| compound | symmetry | theory | result | measured |
|---|---|---|---|---|
| NaCrF4 | P2_1/c | r2SCAN+U | crystallographic density Dx 3.37 g/cm3; decomposition energy (negative if stable) -8 meV per atom | - |
| cobalt niobate | P4_2/mnm | r²SCAN | crystallographic density Dx 5.52 g/cm3; decomposition energy (negative if stable) 21 meV per atom; E_coh 6.37 eV per atom | CoNb2O6 (Pbcn): density 5.56 g/cm³ |
| quadruple perovskite YCu3Cr4O12 | - | r²SCAN | crystallographic density Dx 5.94 g/cm3; decomposition energy (negative if stable) -8 meV per atom; E_coh 5.22 eV per atom | - |
| AlVO3 | R-3 | r2SCAN+U | crystallographic density Dx 4.48 g/cm3; decomposition energy (negative if stable) 24 meV per atom | - |
| Co2HfAl | Fm-3m | r²SCAN | crystallographic density Dx 9.80 g/cm3; decomposition energy (negative if stable) -79 meV per atom; E_coh 5.41 eV per atom; N(EF) 0.23 per eV per atom | - |
| V2FeSi | Ama2 | r²SCAN | crystallographic density Dx 6.40 g/cm3; decomposition energy (negative if stable) 49 meV per atom; N(EF) 0.67 per eV per atom | - |
| body-centered cubic tantalum | - | r²SCAN | crystallographic density Dx 16.65 g/cm3; decomposition energy (negative if stable) 9 meV per atom; E_coh 7.96 eV per atom; N(EF) 1.23 per eV per atom | density 16.6 g/cm³ (cubic), cohesive energy 8.1 eV per atom (bcc) |
| Zn3Al2Te6 | C2 | r2SCAN+rVV10 | crystallographic density Dx 5.19 g/cm3; decomposition energy (negative if stable) 10 meV per atom; E_coh 3.04 eV per atom | - |
| HfTi5N6 | C2/m | r²SCAN | crystallographic density Dx 7.03 g/cm3; decomposition energy (negative if stable) 21 meV per atom; E_coh 6.79 eV per atom; N(EF) 0.41 per eV per atom | - |
| Sr3Fe2O5Br2 | I4/mmm | r2SCAN+U+rVV10 | crystallographic density Dx 5.14 g/cm3; decomposition energy (negative if stable) -19 meV per atom | - |
| Hf2AlB6 | P6/mmm | r²SCAN | crystallographic density Dx 8.77 g/cm3; decomposition energy (negative if stable) 62 meV per atom; E_coh 6.61 eV per atom; N(EF) 0.13 per eV per atom | - |
| CaCu3Ni4O12 | Im-3 | r²SCAN | crystallographic density Dx 6.04 g/cm3; decomposition energy (negative if stable) 6 meV per atom; E_coh 4.47 eV per atom; N(EF) 0.14 per eV per atom | - |